DFT results

Within LAK ΔSCF on r2SCAN geometries, an O atom (neighbours Ga at 1.86 Å (which has 4 O), Ga at 1.96 Å (4 O), Zn at 2.06 Å (5 O), Ga at 2.13 Å (6 O); 2.61 Å from the defect) at an O vacancy holding one H (charge +1; as H on metal; the missing O was bonded to 3 Ga; nearest metals Ga at 1.8 Å, Ga at 2.1 Å, Ga at 2.9 Å, Ga at 3.1 Å and Ga at 3.7 Å) in amorphous Ga-Zn-O with Ga:Zn = 5:1 (remark: not checked against measurements; a learned potential made the glass; includes a lasting rearrangement of the glass; without the cell's charged background, about 0.2 eV higher per unit of positive charge) is found to have a core-level O 1s binding-energy shift (relative to its element's mean in the defect-free film) of 0.44 eV.
Within r2SCAN ΔSCF, an O atom (of a hydroxyl; neighbours Zn at 1.98 Å (which has 4 O), In at 2.17 Å (6 O); H at 0.968 Å; 0.97 Å from the defect) at interstitial H (charge -1; as a hydroxyl; nearest metals Zn at 2.4 Å, In at 2.7 Å, In at 3.1 Å, Ga at 3.1 Å and Ga at 3.2 Å) in a-In–Ga–Zn–O with cation ratio In:Ga:Zn = 4:1:1 (remark: a learned potential made the glass; it may ionize in a larger cell; metals trap two of the electrons, and in HSE06 such forms are almost never as stable as charge +1; includes a lasting rearrangement of the glass; without the cell's charged background, about 0.2 eV higher per unit of positive charge) is found to have a core-level O 1s binding-energy shift (relative to its element's mean in the defect-free film) of 0.96 eV.
Within r2SCAN ΔSCF on HSE06 geometries, an added O atom (bonded to 1 N at 1.49 Å and 1 Ga at 1.79 Å with an angle of 95°; 0.2 Å into the amorphous SiO2 from the interface at the Ga face (0001) of GaN) at a Ga dangling bond (backed by three N) with added O (charge +1; 0.3 Å into the GaN from the interface at the Ga face (0001) of GaN) in a stack of SiO2 on polar-face GaN (remark: atoms' shifts narrowly missed their lab check; one small model of the interface) is found to have a core-level O 1s binding-energy shift (relative to the mean line inside the amorphous SiO2 without the defect) of 0.32 eV.
Within PBEsol ΔSCF on HSE06 geometries, an O atom (bonded to 2 Si at 1.61 to 1.63 Å with an angle of 149°; 3.4 Å from the defect's centre; 1.4 Å into the amorphous SiO2 from the interface) at an O vacancy (charge 0; 4.6 Å into the amorphous SiO2 from the interface) in a stack of monoclinic-phase (001) HfO2 on top of a-SiO2 (remark: atoms' shifts narrowly missed their lab check; one small model of the interface) is found to have a core-level O 1s binding-energy shift (relative to the same atom without the defect) of 0.01 eV, an initial-state part of the O 1s shift (relative to the same atom without the defect) of 0.08 eV and a final-state (screening) part of the O 1s shift (relative to the same atom without the defect) of -0.07 eV.
An O atom (bonded to 1 Al at 1.77 Å and 3 Mo at 2.08 to 2.22 Å; 3.2 Å from the defect's centre; 1.3 Å outside the electrode's outer plane) at C on O's site (0.9 Å outside the electrode's outer plane) in a stack of amorphous Al2O3 layer between (110)-oriented molybdenum electrodes with an additional 6.2 oxygen atoms per square nanometre was studied in PBEsol ΔSCF on r2SCAN geometries (remark: atoms' shifts narrowly missed their lab check; one small model of the interface; the stack has a lower, rebuilt form; includes a wider rearrangement of the stack; atoms move off their sites), where its core-level O 1s binding-energy shift (relative to the same atom without the defect) equals -0.33 eV, its initial-state part of the O 1s shift (relative to the same atom without the defect) equals -0.34 eV and its final-state (screening) part of the O 1s shift (relative to the same atom without the defect) equals 0.01 eV.
An added O atom (bonded to 4 Ru at 1.91 to 1.93 Å; 3.5 Å into the electrode from the electrode's outer plane) at interstitial O (3.5 Å into the electrode from the electrode's outer plane) in a stack of amorphous SiO2 layer between (0001)-oriented ruthenium electrodes with an additional 1.1 oxygen atoms per square nanometre was studied in PBEsol ΔSCF on r2SCAN geometries (remark: atoms' shifts narrowly missed their lab check; one small model of the interface; the shift's zero is unsure by a few tenths of an eV; includes this model's interface dipole), where its core-level O 1s binding-energy shift (relative to the mean line 3 to 5.5 Å from the metal in the amorphous SiO2 without the defect) equals -0.21 eV, its initial-state part of the O 1s shift (relative to the mean line 3 to 5.5 Å from the metal in the amorphous SiO2 without the defect) equals 2.36 eV and its final-state (screening) part of the O 1s shift (relative to the mean line 3 to 5.5 Å from the metal in the amorphous SiO2 without the defect) equals -2.57 eV.
Within r2SCAN ΔSCF on HSE06 geometries, an O atom (bonded to 1 H at 0.97 Å, 1 Zn at 2.02 Å, 1 In at 2.18 Å and 1 Hf at 2.30 Å; bonded to the added H; 0.1 Å into the amorphous InGa3Zn2O8 from the interface) at a Ga vacancy with added H (charge +1; spin moment 1 μB; 1.4 Å into the amorphous InGa3Zn2O8 from the interface) in a stack of a-HfO2-coated a-InGa3Zn2O8 (remark: atoms' shifts narrowly missed their lab check; one small model of the interface; the mean of any spin-split line; includes a wider rearrangement of the stack; atoms move off their sites; the passivant doesn't stay bonded at the defect) is found to have a core-level O 1s binding-energy shift (relative to the mean line inside the amorphous InGa3Zn2O8 without the defect) of 1.52 eV.
Within PBEsol ΔSCF on r2SCAN geometries, the complex formed by Mg-site B and Mg-site Ga (B_Mg–Ga_Mg) in MgO (magnesium monoxide) (charge 0, atom: O with 1 B at 1.38 Å and 3 Mg at 2.02 to 2.25 Å, 1.4 Å from the defect) (remark: such values missed their lab check) is found to have a core-level O 1s binding-energy shift (relative to the perfect crystal) of 0.98 eV.